## TiVGeSi3(100) [C2], 8.3-Å-thick slab
MACE-MPA-0 (machine-learned potential) results
surface energy per unit area: 1.63 J m⁻²

## NaMoO2(11-20) [R-3m], 8.5-Å-thick slab
DFT (r2SCAN) results
remark: doubtful: it includes the strain energy of another functional's geometry
surface energy per unit area: 1.22 J m⁻²